DFT results

formula, system, method, remark, C-Zr separation at the saddle point (bond formed in the reaction) [Å], Zn-F separation at the saddle point (bond formed in the reaction) [Å], interatomic Zn-C distance in the activated complex (bond cleaved by the reaction) [Å], interatomic F-Zr distance in the activated complex (bond cleaved by the reaction) [Å], minimum possible magnitude of the TS imaginary frequency [cm^-1]
β-ZrF4(100) surface, "ligand transfer F* + Zn(CH3)2 → CH3* + ZnF(CH3), which hands CH3 to a top Zr atom (originally bonded to 6 F), in-plane supercell area: 1.54 nm2", r2SCAN+rVV10, the saddle covers only part of the step; the saddle may be that of another motion, 2.48, 2.14, 2.06, 1.97, 28